First-principles data

crystal  symmetry  system  functional  remark  result
CdZnS2  #31  (110) surface, 10.2 Å film  r2SCAN+rVV10+SOC  -  E_vac − E_VBM 6.18 eV
Mg3VRh4  #166  -  PET-OMat-S (machine-learned potential)  -  lowest zone-centre optic mode frequency (negative when imaginary) 115.5 1/cm
Pt5P2  #15  (001) surface, 11.0 Å film  DFT-HSE06  doubtful: it includes the strain energy of another functional's geometry  E_surf 1.62 J/m2
Sr2SeBr2  R-3m  sheet, 2 layers  HSE12  -  E_vac − E_VBM 7.58 eV
MgCd15Se8Te8  #156  -  DFT-HSE06  -  computed widest band gap in the vicinity of the Fermi level 1.116 eV; computed energy gap between occupied and unoccupied states 1.116 eV
SnGeBi2Se5  Cm  (010) surface, 5.8 Å film  DFT-HSE06  -  E_vac − E_VBM 5.12 eV
WMo3S6Te2  #6  Fe at the Mo position (site 1 of 3), 1 in 6  DFT (LDA)  -  total spin moment per cell 2 μ_B; maximum atom-resolved spin moment 1.864 μ_B
Sc4CuTe  #11  Se at the Te position, 1 in 4  PET-OMAD-S (machine-learned potential)  -  substitution energy E_sub -0.58 eV